First-principles data

[vdW-DF-C09] Ba₃Zn₂P₄ (C2/m): mean atomic volume = 25.1 Å³/atom